First-principles data

When monoclinic ordered IrI2.5Br0.5 in Cm is calculated with rVV10, the K0 is 25 GPa.

When a C atom occupying a S lattice site (4-fold site) in trigonal AlAgS2 in P3m1 (1 in 18) is calculated with r2SCAN+D3(BJ)-ATM, the energy of substitution is 6.15 eV.

We ran DFT-HSE06 on monoclinic Ni8Pt2Fe (100) in C2/m (12.3 Å film) (remark: doubtful: the cells may be in different spin or electronic states, so their differences needn't come from the stated change) and found that its density of states within about 0.2 eV of the Fermi energy is 0.234 states/eV per atom, its spin polarization ratio near the Fermi energy is 1.68 % and its maximum site-projected spin moment is 3.426 Bohr magnetons.

When an Al atom occupying a Hg lattice site in tetragonal InHg2AgS4 in I-42m (1 in 8) is calculated with DFT-r2SCAN, the a-axis length is 5.907 Å, the c-axis length is 11.50 Å, the ⟨dNN⟩ (dopant site, 4-fold coordination) is 2.288 Å and the ΔV/V (per-atom volumes) is -0.944 %.

We ran DFT-r2SCAN on the neutral O vacancy in tetragonal VGeO4 in I-4 (30-atom cell) and found that its average nearest-neighbor outward relaxation at the defect site is -0.290 Å and its maximum displacement of a host atom from its unrelaxed position is 0.520 Å.

When a Br atom occupying a Te lattice site in orthorhombic HgAg2GeS2Te2 in Fmm2 (1 in 8) is calculated with DFT-PBEsol, the density of states within about 0.4 eV of the Fermi energy is 0.172 states/eV per atom.

We ran DFT-PBEsol on an Al atom occupying a B lattice site in cubic Co21Mn2B6 in Fm-3m (1 in 6) and found that its density of states within about 0.4 eV of the Fermi energy is 1.196 states/eV per atom, its spin polarization ratio near the Fermi energy is -24.44 %, its net spin magnetisation per cell is 26.08 Bohr magnetons and its maximum site-projected spin moment is 2.452 Bohr magnetons.

We ran DFT-PBEsol on tetragonal ZnIr2Cr (110) in P4/mmm (5.8 Å film) (remark: doubtful) and found that its surface energy γ is 2.93 J m-2.

We ran DFT-HSE06 on neutral Mo on the Se site (site 3 of 6) in monoclinic MoWTaSe6 in Cm (27-atom cell) and found that its density of states within about 0.4 eV of the Fermi energy is 0.236 states/eV per atom.

When monoclinic MgSbSe2I in C2/m is calculated with DFT-r2SCAN, the formation energy per atom is -0.86 eV per atom.

When orthorhombic Al6NbTi5 in Immm is calculated with DFT-r2SCAN, the a-axis length is 3.968 Å, the lattice constant b is 8.173 Å and the c-axis length is 11.94 Å.

We ran DFT (LDA) on the neutral Ga vacancy (site 7 of 7) in rhombohedral Ga7PAs6 in R3m (42-atom cell, from the pure elements) (remark: doubtful: it includes the strain energy of another functional's geometry) and found that its defect formation enthalpy ΔHf is 3.29 eV.